PBEsol on rescaled r²SCAN geometries predicts that an isolated 0.73 nm thick (111) slab of W (space group Im-3m) ([10-1] transport, 8 ML slab, 300 K) (remark: not checked against measurements; functionals differ widely on its moments) has a ballistic conductance normalised to width of 7.15 G₀/nm, a ballistic conductance per unit area of 0.760 ×10¹⁵ S/m², a conductance per unit cross section relative to bulk in the ballistic limit of 0.838 and a CRTA conductivity divided by the bulk value at identical τ of 0.236.
B2GP-PLYP-D3(BJ)//ωB97X-D3(BJ) predicts that gaseous AsBr2⁻ (singlet, anion of: arsenic dibromide) (remark: a ground state's spin is unsure) has a singlet-to-triplet electronic energy change of 0.01 eV.
CCSD(T)//ωB97X-D3(BJ) predicts that the gas-phase dissociation GeF3(NH2) → GeF2(NH2) + F (remark: not checked against measurements) has a dissociation energy at 0 K of 5.51 eV.
scalar-relativistic CCSD(T) predicts that the As + Hg system (two neutral atoms in free space) (lowest electronic state found, classical scattering, repulsive part of the potential, vs. center-of-mass energy) (remark: not checked against measurements) has a σMT(E = 100 eV) of 4.91 Å², a σMT(E = 300 eV) of 3.22 Å², a σMT(E = 1000 eV) of 1.83 Å² and a σMT(E = 3000 eV) of 1.00 Å².
r²SCAN with semicore states predicts that a Zn atom (bonded to 5 O at 1.96 to 2.25 Å) in amorphous InZnO_x (In/Zn = 1/1) (quenched structure 3, no defects) (remark: such values missed their lab check; a learned potential made the glass) has a ⁶⁷Zn NMR quadrupolar coupling parameter C_Q of -18.0 MHz.
LAK on r²SCAN geometries gives an H atom (neighbours In at 1.80 Å (which has 4 O), Zn at 2.19 Å (4 O); nearest O at 2.56 and 2.62 Å) at interstitial H (charge -1; as H on metal; nearest metals In at 1.8 Å, Zn at 2.2 Å, Zn at 2.9 Å, Zn at 2.9 Å and Ga at 3.1 Å) in amorphous indium gallium zinc oxide with an atomic ratio of In:Ga:Zn = 1:3:2 (remark: such values missed their lab check, which had only other elements; a learned potential made the glass; usually not the lowest form at this charge; includes a lasting rearrangement of the glass) a C_Q (e²qQ/h) of ²H of 0.057 MHz and a ηQ of 0.02.
PBEsol predicts that Cu at the Σ3 (112)[1-10] symmetric tilt grain boundary in bcc Mo (one solute atom per 0.73 nm²) (remark: only its sign in r2SCAN was checked against measurements) has a ΔW_sep per solute atom (Rice-Wang), as-cleaved solute site, negative for embrittlement of -0.78 eV.
r²SCAN+rVV10 predicts that a free-standing (111) film of 6 cation layers cut from monoclinic (P21/c) Hf0.5Zr0.5O2 (Hf and Zr in alternate planes, bare) (remark: not checked against measurements) has an average cation Bader charge in cation layer 1 from the surface (averaged over both surfaces) of 2.63 e, an average cation Bader charge in cation layer 2 from the surface (averaged over both surfaces) of 2.66 e and an average cation Bader charge in cation layer 3 from the surface (averaged over both surfaces) of 2.66 e.
ωB97X-D3(BJ) predicts that gaseous GeH(SiH3) (name: hydrido(silyl)germanium) has a net atomic charge of germanium in the Hirshfeld scheme of 0.16 e, a net Hirshfeld charge on the single-atom hydrogen ligand of the central germanium of -0.09 e and a Hirshfeld (stockholder) charge q on the silyl ligand of -0.08 e.
r²SCAN+rVV10 predicts that the 180° domain wall on (010) in polar orthorhombic (Pca21) ZrO2 (biaxially strained by +2% across the polar direction, tetragonal pattern kept, polar layers in register) (remark: not checked against measurements) has a calculated energy gap (of a single domain, on the supercell's k-mesh) of 4.40 eV, a calculated energy gap (with the walls, on the supercell's k-mesh) of 4.29 eV, a VBM shift relative to a single domain of 0.12 eV and a conduction band edge relative to a single domain's of 0.01 eV.
HSE06 on r²SCAN geometries predicts that an In atom (neighbours O at 2.12, 2.13, 2.17, 2.17 and 2.32 Å; nearest metal Zn at 2.97 Å; 2.09 Å from the defect) with the most spin in its sphere at an O vacancy (charge +1; the missing O was bonded to 3 In and 1 Zn; nearest metals In at 2.1 Å, Zn at 2.2 Å, In at 2.3 Å, In at 2.5 Å and Ga at 3.3 Å) in amorphous indium gallium zinc oxide with an atomic ratio of In:Ga:Zn = 2:1:1 (remark: a learned potential made the glass; it may ionize in a larger cell; this form is never the stable one in HSE06) has a s-orbital spin population in the atom's PAW sphere of 0.060 electrons, a p contribution to the atom's net spin in its projector augmented-wave (PAW) sphere of 0.036 electrons and a d-orbital spin population in the atom's PAW sphere of 0.008 electrons.
PBEsol on HSE06 geometries gives the Ge-F pair (Ge_{Si}–F_{i}) in alpha-quartz SiO2 (charge 0, spin 1/2, about C1 symmetry, nucleus: Ge with 4 O at 1.72 to 1.97 Å and 1 F at 1.82 Å, part of the defect, 1.97 Å from the atom with the most spin) (remark: HSE06, which gave the structure, may spread the hole too far; the isotropic part lacks core polarization) an a_iso(⁷³Ge) of 9.54 MHz and a uniaxial part (A∥ − A_iso)/2 of the Ge-73 hyperfine tensor of 0.30 MHz.
CCSD(T)//ωB97X-D3(BJ) predicts that gaseous CuO (name: copper monoxide) has an adiabatic ionisation potential (AIP) of 9.35 eV.
ωB97M-V//ωB97X-D3(BJ) gives the gas-phase ion-pair formation e⁻ + Sn(OH)(Me-amd) → Sn(Me-amd)⁺ + OH⁻ + e⁻ (Me-amd: N,N'-dimethylacetamidinato) (remark: not checked against measurements) a thermochemical reaction threshold ΔE(0 K) of 7.85 eV.
RPBE on rescaled rev-vdW-DF2 geometries gives silicon substituted for one niobium atom 0.7 Å beneath the silicon-terminated (10-12) surface of NbSi2 (remark: the same calculation in rev-vdW-DF2 missed its lab check on pure metals; metastable, as a structure with a displaced host atom lies lower) a ΔE_sub (Si from Si(s), Nb to Nb(s)) of 2.50 eV and an E_seg (vs. equivalent site 4.1 Å deep, negative when this site is preferred) of -1.46 eV.
r2SCAN gives an In atom (with a share of the trapped electrons; neighbours O at 2.16, 2.26, 2.29 and 2.44 Å; nearest metal Ga at 2.71 Å; 1.89 Å from the defect) at an O vacancy (charge 0; the missing O was bonded to 1 In and 2 Ga; nearest metals Ga at 1.5 Å, In at 1.9 Å, Ga at 2.4 Å, Ga at 2.7 Å and Ga at 3.5 Å) in amorphous InGaO_x (In/Ga = 3/1) (remark: not checked against measurements; a learned potential made the glass; with the core hole its sign may differ) an initial-state indium 1s core-electron binding energy minus its mean value in the film without defects of 0.32 eV and a change in the atom's initial-state In 1s binding energy on introducing the defect of 0.12 eV.
optB88-vdW//r²SCAN+rVV10 predicts that the reaction HfCp(NMe2)3 → Hf(NMe2)3* + C5H5* (HfCp(NMe2)3 = (cyclopentadienyl)tris(dimethylamido)hafnium) on clean Cu(111) (simulation cell cross-section 0.88 nm²) (remark: not checked against measurements) has a reaction energy from the separated reactants to the adsorbed products, with the surface annealed of -1.39 eV.
r²SCAN+rVV10 predicts that wurtzite AlN co-doped with Mg (4.17% of cation sites) and Ta (2.08% of cation sites) (σ = 0, monodomain, single SQS configuration, Al45Mg2TaN48) (remark: not checked against measurements) has a piezoelectric modulus e33 of 1.62 C/m², a piezoelectric modulus e31 of -0.61 C/m², a piezoelectric modulus e15 of -0.31 C/m² and an e31,f of -1.11 C/m².
PBEsol + Landauer transport predicts that P at the Σ7(321)[-111] symmetric tilt GB in fcc Rh (interstitial solute, areal density 3.7 nm⁻²) (remark: the same calculation in r2SCAN missed its lab check on pure metals' clean boundaries; may not be converged) has an increase in resistance-area product over the clean boundary of -0.011 fΩ m², a resistance-area product of 0.496 fΩ m², an average probability of electron reflection of 53.2 % and an area-normalized Landauer conductance of 1.073 ×10¹⁵ S/m².
RPBE gives diffusion of the Nb_{Ir}-V_{Ir} complex in fcc Ir (path: the lowest for long-range travel) a barrier height for migration of 2.44 eV.
transition-state theory on r²SCAN+rVV10 predicts that the reaction [C5H7O2]* + Ru(EtCp)2 → EtCp* + [C5H7O2]Ru(EtCp)* (Ru(EtCp)2 = bis(ethylcyclopentadienyl)ruthenium) at a full inhibitor layer of acetylacetone (enol) (bound by Hacac + OH* → C5H7O2* + H2O; 3.1 per nm²), less one molecule per cell, on OH-terminated amorphous Ta2O5 (4.7 OH nm⁻²) (surface cell area 1.27 nm², p = 10 Pa) (remark: not checked against measurements; a lower path may exist; from a constrained structure, not a true saddle; one patch of a glass that a learned potential made; the constraint may raise the top; the slab has a lower form; with estimated vibrations) has a log10 A (s⁻¹), reaction from the adsorbed state, 250 °C of 12.0 and a decadic logarithm of the rate coefficient in s⁻¹ for reaction out of the adsorbed state at 250 °C of -30.0.
ωB97M-V/C-PCM//B3LYP-D4 gives Si–O bond cleavage in SiF3-OSiH3 (a cluster model of SiO2) by H2SO4 in aqueous solution (associative mechanism, not the lowest pathway located, 3 additional explicit waters, preformed etchant complex at 1 mol/L) (remark: this method missed its lab check) a Gibbs free energy barrier at 25 °C (largest rise from the reactants or any preceding minimum) of 70.6 kJ mol⁻¹.
r²SCAN+rVV10//PBE0-D3(BJ) predicts that the gas-phase reaction Mo2O4I4 → 2 MoO2I2 (remark: not checked against measurements) has a dissociation enthalpy ΔH_diss at 298 K of 26.9 kJ mol⁻¹.
PBEsol predicts that As substituting for Si at the coincidence interface of tetragonal WSi2(110) with Si-terminated 3C-SiC(111) (one solute atom per 0.71 nm², with SiC strained -1.7% and -2.5% to fit a 4:9 surface-cell match at 0.2° rotation) (remark: the same calculation in r2SCAN missed its lab check; an idealized interface, with no sites tried inside the SiC; includes a transfer of charge that parted faces wouldn't have) has an effect of solute on work of separation, per solute atom, Rice-Wang (positive = cohesion-enhancing, negative = embrittling), SiC-side fracture surface carrying the solute of -0.95 eV.
HSE06 (partly with r²SCAN force constants) + T-matrix and Boltzmann transport predicts that N on a lattice site in cubic diamond (C) (1×10²⁰ cm⁻³ of defects in the +1 charge state, neglecting phonon-carrier scattering) (remark: the same calculation in r2SCAN missed its lab check on dopants that give free carriers) has a κ_lat at room temperature with boundary scattering (L = 20 nm) of 76.7 W/(m·K), a κ_lat at room temperature with boundary scattering (L = 100 nm) of 297 W/(m·K) and a κ_lat at room temperature with boundary scattering (L = 1000 nm) of 1070 W/(m·K).
HSE06//r²SCAN+rVV10 predicts that initially bare MgO(100), after replacing 2.8 O per nm² by 2 Br each (1.41 nm^2 surface supercell) (remark: a rebuilt layer, which a real surface needn't reach) has a surface-modification-induced change in vacuum level relative to the electrostatic potential at the slab center of 2.42 eV.
B2GP-PLYP-D3(BJ)//ωB97X-D3(BJ) gives the gas-phase dissociation BH3(thf) → BH2(thf) + H (thf: tetrahydrofuran) (remark: not checked against measurements) a dissociation energy at 0 K of 4.24 eV.
binary-encounter-Bethe (BEB) theory on Hartree-Fock orbitals with an ωB97M-V threshold gives gaseous OsO3F (name: fluorotrioxoosmium) (remark: not checked against measurements; its ionization threshold is unsure; Hartree-Fock's electronic state may differ from DFT's) a total electron ionization cross section at 12 eV of 0.0551 Å², a total electron ionization cross section at 15 eV of 0.247 Å², a total electron ionization cross section at 20 eV of 1.18 Å², a total electron ionization cross section at 30 eV of 3.75 Å², a total electron ionization cross section at 50 eV of 6.50 Å² and a total electron ionization cross section at 70 eV of 7.62 Å².
r²SCAN+rVV10 gives an isolated Mg atom on suspended single-layer h-BN containing a hexavacancy whose 6 edge atoms are each passivated by one H (adsorbed state, 72-atom supercell of the sheet) a HOMO level, with the atom-side vacuum level as zero of -4.79 eV and a LUMO energy relative to the vacuum level on the atom's side of -1.53 eV.
LDA predicts that wurtzite AlN co-doped with Ca (16.7% of cation sites) and Ti (16.7% of cation sites) ((0001) layer biaxially strained by -1%, one Al32Ca8Ti8N48 quasirandom cell, no configurational averaging) (remark: not checked against measurements) has an ε⊥^S (static, E ⊥ c) of 10.52 and a static dielectric constant along c at fixed strain of 12.88.
r²SCAN + spin-orbit coupling + Boltzmann transport with a constant relaxation time predicts that La2Ni2In (space group Pbam) (r²SCAN meta-GGA geometry, axes labelled b, a, c from longest to shortest) (remark: the same calculation in r2SCAN missed its lab check on Hall coefficients for a constant mean free path; so anisotropic that a polycrystal's value can lie far from the mean) has a low-field Hall coefficient R0 for H ∥ a at T = 295 K of 0.630 ×10⁻¹⁰ m³/C, a normal Hall coefficient at 295 K (low field along b, negative for n-type conduction) of -2.01 ×10⁻¹⁰ m³/C, a weak-field ordinary Hall constant at 295 K for a c-axis field (positive if hole-like) of -12.7 ×10⁻¹⁰ m³/C and a direction-averaged ordinary low-field Hall coefficient RH at 295 K (negative for electrons) of -4.68 ×10⁻¹⁰ m³/C.
r²SCAN+rVV10//rev-vdW-DF2 predicts that SiClF* -> SiCl* + F* on RhSi(011) with the MnP structure, Si-terminated, in the b < a < c setting (remark: not checked against measurements) has a reaction energy with each species adsorbed separately of 0.08 eV.